DFT results

harmonic transition-state theory on r2SCAN+rVV10//rev-vdW-DF2 gives MoNF5* → MoF5* + N* on the Mo/N-terminated β-Mo2N(001) surface (remark: the same calculation in rev-vdW-DF2 missed its lab check on barriers; may include the slab's own magnetism) a log₁₀ of the forward rate constant kf (s⁻¹) at 200 °C of 3.7, a log₁₀ of the forward rate constant kf (s⁻¹) at 300 °C of 5.2, a log₁₀ of the forward rate constant kf (s⁻¹) at 400 °C of 6.3 and a log10 kb (s⁻¹ per site, unit coverages) at 300 °C of -7.4.

RPBE//r2SCAN+rVV10 gives the etch step *AlF3 + *O + HF(g) + H2O(g) → *AlF3-F + *O-H + H2O(g) (HF splitting its H-F bond over AlF3 and O, with H2O as the proton's relay) on fluorinated α-Al2O3(0001), with 15.3 bridging F per nm² (A_cell = 1.37 nm²) (remark: not checked against measurements; a lower path may exist; a surface atom is also pulled from its site) an E_act (adsorbed reactants → TS) of 3.52 eV, an ETS (relative to separated reactants) of 3.31 eV and a transition-state energy relative to the adsorbed products of 3.47 eV.

r2SCAN+rVV10 predicts that SiMe3(OMe) adsorbed on dried amorphous SiO2, with strained, exposed Si and 1.4 free OH per nm² (0.69 intact molecules per nm²) (remark: one small patch, and a learned potential made the glass; the surface is metastable, as it has a lower form) has a net Bader charge of the adsorbate of 0.05 e and an adsorption-induced vacuum level shift of -1.20 eV.

transition-state theory on optB88-vdW//r2SCAN+rVV10 gives the reaction [C2H5O]* + HfCl4 → Cl* + [C2H5O]HfCl3 at a full inhibitor layer of ethanol (bound by EtOH → C2H5O* + ½ H2; 5.9 per nm²), less one molecule per cell, on clean Mo(110) surface (1.54 nm² surface unit cell, gas-phase pressure of 10 Pa) (remark: not checked against measurements; the reference layer relaxed to a lower form; with estimated vibrations) an activation energy from the local Arrhenius slope for gaseous product desorption at 250 °C of 1.01 eV and a log10[k_des(product) (s⁻¹)] at 250 °C of 9.2.

r2SCAN+rVV10 gives a 6-atom molybdenum cluster supported on monolayer SnS2 in the 1T phase (lowest-energy geometry found, no chemical reaction with the support) (remark: this method missed its lab check; rests on an intact structure that is metastable against reacting with the surface) a per-atom dissociation energy of the supported cluster into isolated adatoms of 0.19 eV, a formation energy per atom with respect to bulk metal of 2.02 eV, a cohesive energy per atom of the adsorbed cluster, including its bonding to the surface, vs. free atoms (positive = bound) of 3.96 eV, a fragmentation energy into adsorbed clusters of 4 and 2 atoms of 1.61 eV and a fragmentation energy into adsorbed clusters of 3 and 3 atoms of 2.96 eV.

r2SCAN+rVV10 with PBEsol's Born charges and ε∞ gives rutile-phase TiO2 with 1 substitutional Si on the Ti sublattice per 8-formula-unit supercell (film with -2% biaxial strain in the (110) plane, C2/m symmetry, ideal rutile frame with a ≤ b, single-domain state at constant strain and 0 K) (remark: this method missed its lab check; for one orientation of the dopants; undoped rutile TiO2 comes out much too soft) a lowest principal static k-value of 39.1, a second-largest eigenvalue of the total (electronic + ionic) dielectric tensor of 55.2 and a max. principal static k-value of 66.3.

rev-vdW-DF2 predicts that C in place of one Ru atom in the top plane of the Ru(10-10) surface (C relaxes off the site) has a vertical position of C above the clean surface's outermost atoms of -0.72 angstrom, a distance of C from the ideal lattice position of 0.89 angstrom, a nearest-neighbor C–Ru distance of 2.05 angstrom, a Bader effective charge of C of -0.68 e and a maximum host-atom displacement Δr_max of 0.10 angstrom.

optB88-vdW//rev-vdW-DF2 predicts that the elementary step cyclo[CH(SiI2)CHCHCHCH]* → cyclo[CH(SiI)CHCHCHCH]* + I* over Si-terminated RhSi(011) (MnP structure, lattice parameters b < a < c) (remark: not checked against measurements) has a surface reaction energy ΔE, each adsorbate in its own cell of 0.09 eV.

RPBE on rescaled r2SCAN geometries predicts that (111) cleavage through a layer of substitutional Nb on Al sites in aluminum in Fm-3m, cubic (1 Nb per 4 primitive in-plane unit cells (planar density 3.63 × 10¹⁴ cm⁻²), electrically neutral cell, fracture plane between layers initially 2.30 Å apart) (remark: not checked against measurements) has a change in rigid work of separation per Nb atom relative to the pure crystal of 0.57 eV, a rigid-block cohesive strength estimated at the separation of maximum traction in r2SCAN of 13.0 GPa and a relative change in cohesive strength vs. the pure crystal (estimated at the r2SCAN peak-stress separation) of 20.4 %.

LDA gives anatase-phase TiO2 with 2 Nd substituted for Ti and 1 O atom removed in a cell of 12 formula units (lowest-energy configuration found, relaxed to zero stress, space group P1, parent anatase axes with a ≤ b, single domain at 0 K and constant strain) (remark: the same calculation in r2SCAN+rVV10 missed its lab check; the anatase cell is partly reconstructed) an effective k value along a over ±1 MV/cm of 27.0, a P(1 MV/cm) − P(0) along a in the stiffer sense of 2.28 μC/cm2, a stored energy density ∫E dP from 0 to 1 MV/cm along a, in the stiffer sense of 1.14 J/cm³, a field-induced polarization along a at 1 MV/cm (softer sense) of 2.32 μC/cm2 and a stored energy density ∫E dP from 0 to 1 MV/cm along a, in the softer sense of 1.16 J/cm³.

PBE0-D3(BJ)/SMD//B3LYP-D4 gives aqueous-phase scission of the silicon–oxygen bond in Si(OH)3-OSiH3 (a molecular model for SiO2) by HF (with 6 extra explicit water molecules and 1 M etchant, via an associative route) (remark: this method missed its lab check) a complexation free energy at 25 °C (reactant complex minus separated reactants) of 12.5 kJ mol⁻¹, a free energy of the Si–F bond-forming transition state TS1 relative to the isolated reactants at 25 °C of 59.6 kJ mol⁻¹, a G_rel of the 1st intermediate (adduct, T = 25 °C, referenced to separated reactants) of 40.6 kJ mol⁻¹, a G_rel of the 2nd TS (H transfer, 25 °C, reference: reactants at infinite separation) of 41.8 kJ mol⁻¹, a Gibbs free energy of the second intermediate (adduct) relative to the separated reactants at 25 °C of 44.3 kJ mol⁻¹ and a relative free energy of the product complex (PC) at 25 °C, with the sum of the isolated reactants set to zero of 9.7 kJ mol⁻¹.

r2SCAN+rVV10 gives H2O2 on a-Si3N4 with 4.3 NH2 and 4.3 NH per nm² (0.86 intact molecules per nm²) (remark: one small patch, and a learned potential made the glass; the surface is metastable, as it has a lower form) a net Bader charge of the adsorbate of -0.11 e and an adsorption-induced vacuum level shift of 0.53 eV.